When Sn5F12 (P21/c) is calculated with DFT-r2SCAN, the minimum tin–fluorine bond distance d_min is 1.94 Å.
We ran r2SCAN+rVV10 on C12H14N2O3S3 (P-1, no. 2) and found that its minimum carbon–hydrogen bond distance d_min is 1.09 Å, its minimum carbon–nitrogen bond distance d_min is 1.31 Å, its shortest C–C distance is 1.36 Å, its minimum carbon–oxygen bond distance d_min is 1.38 Å, its minimum oxygen–sulfur bond distance d_min is 1.43 Å and its minimum carbon–sulfur bond distance d_min is 1.73 Å.
We ran r2SCAN+rVV10 on K2BaMgBr6 (P21/c, no. 14) and found that its minimum magnesium–bromine bond distance d_min is 2.67 Å, its minimum barium–bromine bond distance d_min is 3.17 Å and its minimum potassium–bromine bond distance d_min is 3.25 Å.
We ran r2SCAN+rVV10 on PaI2Br (Imm2) and found that its minimum protactinium–bromine bond distance d_min is 2.92 Å and its minimum protactinium–iodine bond distance d_min is 3.13 Å.